Calculated properties

compound & method & remark & n-type Schottky barrier height [eV] & p-type Schottky barrier height [eV] \\
\hline
monolayer MoSe2 on Ir(100) & r2SCAN+rVV10 with HSE06 band edges & this method failed a lab check: a barrier's change between two contacts, against spectra & 0.938 & 0.867 \\